Computed values

- amorphous SiO2 slab bearing 4.1 OH per square nanometer of surface, those unreacted O-H bonds that were held in place (4 per cell) around the step O-H* + SiPh(OMe)3 → O-SiPh(OMe)2* + MeOH, 1.5 nm² cell: finite-field PBEsol (remark: not checked against measurements; one small patch, and a learned potential made the glass; each bond is taken as a local mode) sum of the infrared intensities of their stretching vibrations before the step, for light polarized along the surface normal 33 km/mol
- Si0.5Ge0.5(100), with OH on each dimer's Si and H on its Ge, on alternate sides of the row, those unreacted Ge-H bonds that were held in place (3 per cell) around the step O-H* + HfCl4 → O-HfCl3* + HCl, 1.2 nm² cell: finite-field PBEsol (remark: not checked against measurements; one random arrangement of the alloy; each bond is taken as a local mode) sum of the infrared intensities of their stretching vibrations before the step, for light polarized along the surface normal 86 km/mol